Calculated properties

Co, (0001) film, about 10 Å thick, with Pd for the outermost Co by LDA -> calculated VBM–CBM gap 0.00 eV
SnSiGe$_2$ (space group R3m, No. 160), (11$\bar{2}$0) slab, H-passivated thin film, t = 8.4 Å by PBE -> valence band maximum below the vacuum level 4.58 eV
sinoite (Si$_2$N$_2$O), (010) slab, film 5.5 angstroms in thickness by PBEsol -> valence band maximum below the vacuum level 6.41 eV
ZnSiS$_3$ (space group Cc, No. 9), (010) slab, film 22.2 angstroms in thickness by HSE06@PBE -> calculated VBM–CBM gap 2.75 eV
CuTa$_3$ (space group Pm$\bar{3}$m, No. 221), (111) slab, film 9.3 angstroms in thickness by PW91 -> electron work function 4.34 eV
Cu$_2$NF (space group P$\bar{4}$m2, No. 115), neutral v$_{N}$ defect, supercell size: 32 atoms, reference: pure elements by SevenNet-0 (machine-learned potential) -> E$_{form}$ -1.89 eV
B1 TaC, (001) slab, film 8.9 angstroms in thickness by MS2 -> DOS within ~0.2 eV of E$_F$ 0.299 states/eV per atom
ZrHf$_2$S$_6$ (space group C2/m, No. 12), nanosheet, 1 ML by HSE06@PBE -> valence band maximum below the vacuum level 6.91 eV
SrCuO2 (space group Cmcm) by PBE -> E$_f$ -1.72 eV per atom
ZrTe$_5$ (space group Cmcm, No. 63) by PBE+D3(BJ) -> E$_f$ -0.47 eV per atom
Cd2ZnTe3 (space group P3m1) by PBEsol -> calculated maximum gap around the Fermi energy 0.688 eV, calculated energy gap between occupied and unoccupied states 0.688 eV
Mg$_3$PAs (space group Pm, No. 6), Ag$_{Mg}$ defect (site 1 of 3), sublattice concentration 1/18 by PET-OMAD-S+D3(BJ) (machine-learned potential) -> substitution energy E$_{sub}$ 1.47 eV
TiHfN$_2$ (space group P4/mmm, No. 123), Nb$_{Hf}$ defect, sublattice concentration 1/8 by r2SCAN -> DOS within ~0.4 eV of E$_F$ 0.385 states/eV per atom
LuCuS2 (space group P3m1), (11-20) surface, 7.6 Å film by PBE -> electron affinity 2.81 eV
B2 FeCo (space group Pm$\bar{3}$m, No. 221), (110) slab, film 12.1 angstroms in thickness by r2SCAN -> total magnetic moment per atom 2.38 μ_B/atom
Zn$_4$HgS$_5$ (space group R3m, No. 160) by PET-MAD-S 1.6 (machine-learned potential) -> E$_f$ -0.84 eV per atom